At the scalar-relativistic r²SCAN level, the Zn–Y pair (neutral atoms, isolated) (putative electronic ground state) shows an energy of the next electron configuration found above the lowest at 2.2 Å separation of 0.52 eV, an energy of the next electron configuration found above the lowest at 2.4 Å separation of 0.43 eV, an energy of the next electron configuration found above the lowest at 2.6 Å separation of 0.08 eV and an energy of the next electron configuration found above the lowest at 2.8 Å separation of 0.08 eV.